First-principles data

K3CuO2 (space group P41212) by r2SCAN → mean Bader atomic volume of potassium 20.3 Å^3, mean Bader atomic volume of copper 21.4 Å^3, mean Bader atomic volume of oxygen 19.1 Å^3
Ni2Ga2Si (space group P-3m1) by r2SCAN → interband imaginary permittivity ε″ at 0.5 eV 14, interband imaginary permittivity ε″ at 0.75 eV 13, interband imaginary permittivity ε″ at 1 eV 21, interband imaginary permittivity ε″ at 1.25 eV 17, interband imaginary permittivity ε″ at 1.5 eV 17, interband imaginary permittivity ε″ at 2 eV 18